formula & space group & case & method & remark & result \\
\hline
ordered Ta₁.₅Nb₀.₅Ni & Cmmm & (113) facet, without spin polarization & r²SCAN & - & surface energy 2.68 J m⁻² \\
In15GaN16 & P-42m & - & r2SCAN+rVV10 & - & theoretical energy band gap 0.00 eV \\
Ca3BiI3 & P21/m & interstitial H & the study of a defect (r2SCAN+rVV10, against HSE06's band edges, with one trapped carrier's self-interaction removed) & - & defect formation energy for a midgap Fermi level, minimized over the allowed atomic chemical potentials 1.33 eV \\
Mn8AlSi7N16 & P-4 & - & r²SCAN & - & shear modulus G 98 GPa; modulus of elasticity 250 GPa \\
CuI (copper monoiodide) & Pnma & - & r²SCAN & - & magnetization M 0.00 μB per atom \\
YZnF5 & C2/c & - & r²SCAN & - & average volume per atom 14.5 Å³/atom \\
ZrCu2Ge2 & I4/mmm & interstitial H & r²SCAN & - & binding energy Eb of one inserted H atom -1.04 eV; ΔV on adding one H atom 5.1 Å³; change in total cell magnetisation on addition of one hydrogen atom 0.00 Bohr magnetons \\
Pt₃Cd₇ & Imm2 & - & r²SCAN & - & calculated density 10.30 g/cc; energy above the lowest-energy combination of other phases 46 meV atom⁻¹ \\
Sm₂BiSbO₇ & C222₁ & - & HSE06 & 4f levels left out & theoretical energy band gap 3.61 eV \\
Mg₃Ni₂ & Cmmm & (010) facet, without spin polarization & r²SCAN & - & surface energy 0.89 J m⁻² \\
GaO (gallium(II) oxide) & Pbca & (001) facet & r²SCAN & - & surface energy 1.21 J m⁻² \\
GeSClF & Pna2₁ & - & HSE06 & - & E_form -1.25 eV per atom \\